crystal, space group, system, method, calculated largest energy gap near the Fermi level [eV], calculated E_LUMO − E_HOMO [eV], expt.
Ga6PAs5, "Pmm2, orthorhombic", "Fe_Ga defect (site 1 of 4), site fraction 1/24", r²SCAN+rVV10, 0.433, 0.433, -
Ca2Nb2O7, Fd-3m, -, DSH, 3.758, 3.758, Ca2Nb2O7 (phase not stated): band gap = 4.3 eV (powder)
pyrite-type tin dioxide, "Pa-3, cubic", "Ni_Sn defect, site fraction 1/16", N12, 1.002, 1.002, SnO2 (P42/mnm): band gap = 3.5 eV (n-type electrode)
Mg2HgZn5S8, P3m1, -, hybrid DFT (HSE06), 2.170, 2.170, -